MoNb2Ti (110) surface [Fm-3m], 11.3 Å slab by HISS (remark: doubtful) → density of states within about 0.2 eV of the Fermi level 1.075 states/eV per atom
FeNi4Pt3 (010) surface [Immm], 9.4 Å slab by DFT (PBEsol) → density of states within about 0.2 eV of the Fermi level 1.331 states/eV per atom, largest spin moment on one atom 3.251 μB
Pd7Sc3 [C2/m] by hybrid DFT (HSE06) → density of states within about 0.2 eV of the Fermi level 0.257 states/eV per atom
AuBaMg2 (11-20) surface [R3m], 7.2 Å slab by DFT (PBEsol) → density of states within about 0.2 eV of the Fermi level 0.623 states/eV per atom
Au2ScSi (001) surface [Cmcm], 13.9 Å slab by DFT (r2SCAN) → density of states within about 0.2 eV of the Fermi level 0.446 states/eV per atom
CeNi2Si2 [I4/mmm], (100) surface, 6.0 Å film by PBEsol+SOC → density of states within about 0.2 eV of the Fermi level 1.748 states/eV per atom, largest spin moment on one atom 0.615 μB, largest orbital moment on one atom, in size 0.596 μB
Au2PdSn6 [C2/m] by HSE12s → density of states within about 0.2 eV of the Fermi level 0.345 states/eV per atom
InNiTiZn (110) surface [F-43m], 8.7 Å slab by DFT (r2SCAN) → density of states within about 0.2 eV of the Fermi level 0.432 states/eV per atom
HfCu2 [P6/mmm], (10-11) surface, 11.2 Å film by r2SCAN+SOC → density of states within about 0.2 eV of the Fermi level 0.639 states/eV per atom
InNi2Pu2 (100) surface [P4/mbm], 14.2 Å slab by DFT (LDA) (remark: not the ground state) → density of states within about 0.2 eV of the Fermi level 3.558 states/eV per atom, spin polarisation near the Fermi level 84.49 %, largest spin moment on one atom 5.286 μB
C3Mo2W4 (010) surface [Cm], 13.5 Å slab by hybrid DFT (HSE06) → density of states within about 0.2 eV of the Fermi level 0.498 states/eV per atom
CaLaSi2, (001)-cut slab, thickness: approx. 13 Å, indexing: ordered cell, substitution: Ga for outermost Si by DFT (PBEsol) → density of states within about 0.2 eV of the Fermi level 0.654 states/eV per atom
Sn2YZn (100) surface [P4/nmm], 6.5 Å slab by DFT (PBEsol) → density of states within about 0.2 eV of the Fermi level 0.801 states/eV per atom
Co3Si, (100)-cut slab, around 8 angstroms thick, outermost cobalt swapped out for iron by DFT (r2SCAN) (remark: doubtful) → density of states within about 0.2 eV of the Fermi level 0.558 states/eV per atom, spin polarisation near the Fermi level -49.56 %
Au5Ta (10-10) surface [P-62m], 8.5 Å slab by optB88-vdW → density of states within about 0.2 eV of the Fermi level 0.722 states/eV per atom
CF2Ti2 MXene by rVV10 → density of states within about 0.2 eV of the Fermi level 0.387 states/eV per atom
Nb3Ru [Immm], (100) surface, 9.6 Å film by hybrid DFT (HSE06) → density of states within about 0.2 eV of the Fermi level 0.695 states/eV per atom
TiZn6Zr5 (010) surface [Cmmm], 13.8 Å slab by BEEF-vdW → density of states within about 0.2 eV of the Fermi level 0.727 states/eV per atom
BaCu2Rh, (11-20)-cut slab, thickness: approx. 8 Å, indexing: ordered cell, substitution: Pd for outermost Cu by DFT (r2SCAN) → density of states within about 0.2 eV of the Fermi level 0.673 states/eV per atom
GaLa2Pt (010) surface [P21/m], 8.6 Å slab by DFT (PBEsol) → density of states within about 0.2 eV of the Fermi level 1.078 states/eV per atom
La2P3Pd4 [I-4m2] by DFT (PBEsol) → density of states within about 0.2 eV of the Fermi level 0.212 states/eV per atom, shear modulus (Hill average) 52.80 GPa, Young's modulus (Hill average) 140.4 GPa, elastic constant C11 222.7 GPa, elastic constant C12 87.63 GPa, elastic constant C13 95.51 GPa
Mg3Y2 (110) surface [P4/mmm], 5.3 Å slab by DFT (r2SCAN) → density of states within about 0.2 eV of the Fermi level 0.874 states/eV per atom
AgCuNiSn [Ama2] by DFT (LDA) → density of states within about 0.2 eV of the Fermi level 0.398 states/eV per atom
Al5Ni4Ti (101) surface [P4/mmm], 11.2 Å slab by HLE17 → density of states within about 0.2 eV of the Fermi level 0.589 states/eV per atom